Computed values

According to PBEsol, a neutral Ta-on-Nb antisite (Ta(Nb)) in ordered Ta0.5Nb0.5C (P-6m2) (32-atom simulation cell) has an average outward relaxation of the first-neighbor shell around the defect of -0.010 Å and a largest host-atom relaxation distance of 0.012 Å. At the PBE level, a neutral Rb vacancy defect (Vac(Rb)) in antifluorite Rb2S (24-atom simulation cell) shows an average outward relaxation of the first-neighbor shell around the defect of 0.136 Å and a largest host-atom relaxation distance of 0.224 Å.